Crystal & Symmetry & Functional & Result \\
\hline
Sc4GaSbO & Cmcm & DFT-r2SCAN & average QTAIM charge of Sc 1.45 e; average QTAIM charge of Ga -2.22 e; average QTAIM charge of Sb -2.06 e; average QTAIM charge of O -1.53 e \\
tetragonal intermetallic SrMg2ZnIn & I4mm & DFT-r2SCAN & Im ε_inter at ħω = 3 eV 9.4; Im ε_inter at ħω = 5 eV 2.9 \\